Simulation summary

With harmonic transition-state theory on r²SCAN+rVV10//rev-vdW-DF2, we obtain for the reaction Rh(cod)(Cp)* → Rh(cyclo[CCHCHCHCH])(cod)* + H* on Rh(100) (cod: 1,5-cyclooctadiene) (remark: the same calculation in rev-vdW-DF2 missed its lab check on barriers; an adsorbate's ring lies on the surface, and has nearly left its metal) a log10 of the reverse rate coefficient in s⁻¹ per surface site at 300 °C, for unit coverages of the reacting species of -15.9.